{"compound": "ZnLaAs", "space_group": "P63/mmc", "method": "HISS", "elastic constant C33 [GPa]": 108.4, "elastic constant C44 [GPa]": 67.21, "Poisson's ratio (Hill average)": 0.225, "longitudinal speed of sound in a polycrystal [km/s]": 4.641, "transverse speed of sound in a polycrystal [km/s]": 2.764, "elastic Debye temperature [K]": 323.3}
{"compound": "BaAuGa2Si", "space_group": "I4mm", "method": "PBEsol", "elastic constant C33 [GPa]": 105.1, "elastic constant C44 [GPa]": 45.36, "Drude plasma energy (mean over directions) [eV]": 4.554, "Drude plasma energy (in the basal plane) [eV]": 4.942, "Drude plasma energy (along c) [eV]": 3.659, "resistivity times mean free path, ρλ (mean over directions) [10⁻¹⁶ Ω m²]": 16.95}
{"compound": "Ag2AuY3", "space_group": "P-3m1", "method": "HSE06", "elastic constant C33 [GPa]": 120.9, "elastic constant C44 [GPa]": 30.50, "Poisson's ratio (Hill average)": 0.313, "longitudinal speed of sound in a polycrystal [km/s]": 3.846, "transverse speed of sound in a polycrystal [km/s]": 2.008, "elastic Debye temperature [K]": 232.5}
{"compound": "ReTaS2Se2", "space_group": "P3m1", "method": "rVV10", "elastic constant C33 [GPa]": 69.50, "elastic constant C44 [GPa]": 10.08, "Poisson's ratio (Hill average)": 0.323}